## Ag-decorated Σ3(112)/[1-10] STGB in fcc-Ir, 1.38 solute atoms per nm²
RPBE results
remark: the same calculation in r2SCAN missed its lab check
segregation energy from its most stable site in bulk Ir (negative if bound) (most stable site): -0.44 eV